GaCa2Sr2LiAs4 (Cm, No. 8) by PBE => ΔEf -0.98 eV/atom
WMoO4 (Cm), sheet, 1 layer by PBE+D3(BJ) => ΔEf -1.84 eV/atom
chalcopyrite AgGaSe2 (I-42d) by PET-MAD-S 1.6 (machine-learned potential) => ΔEf -0.54 eV/atom [experiment: formation enthalpy = -239.4 kJ/mol (298 K, EMF)]
SnAuPtGe7 (P1, No. 1) by PBE (remark: doubtful: it includes the strain energy of another functional's geometry) => ΔEf 0.01 eV/atom
Ga2AlB3N3P3 (P31m, No. 157) by MACE-MPA-0 (machine-learned potential) => ΔEf -0.44 eV/atom
B6P4SbAs (C222, No. 21) by PBEsol => ΔEf -0.16 eV/atom
Fe2SeTe (Pmmn, No. 59) by PBEsol => ΔEf -0.05 eV/atom
Bi2Sb2Se3Te3 (Cm, No. 8) by PET-MAD-S 1.6 (machine-learned potential) => ΔEf -0.28 eV/atom
Co4SiV (Pmc21, No. 26) by PBE (remark: doubtful: it includes the strain energy of another functional's geometry) => ΔEf -0.28 eV/atom
Mg4LiB3N6 (Im-3m, No. 229) by PET-OMat-S (machine-learned potential) => ΔEf -0.81 eV/atom
VTaO4 (Pmn21) by LDA (remark: doubtful) => ΔEf -2.96 eV/atom
TaNb3Al12 (Pmmm) by r2SCAN (remark: doubtful: it includes the strain energy of another functional's geometry) => ΔEf -0.46 eV/atom